formula, method, E_rel (start = 0) [eV]
"Si: silicon with 2 Pt and 2 H added, in charge state −2, structure 05c96a", DFT-r2SCAN, -0.27
"SiO2: α-quartz with 2 H added, structure 051ce7", DFT-r2SCAN, -3.06
"SiC: 4H-SiC with 2 C added, structure 8e007b", DFT-r2SCAN, -0.24
"HfO2: the (−111) surface of monoclinic HfO2 with 2 F, 2 N, 1 O and 1 H added, structure 5274f9", PBEsol, -9.14